Computed values

DFT-r2SCAN predicts that the (11-20) surface of PdNiCu2 (space group R-3m) (7.8 Å film) has a density of states within about 0.2 eV of the Fermi level of 0.789 states/eV per atom, a spin polarisation near the Fermi level of -48.82 % and a largest spin moment on one atom of 0.668 μB.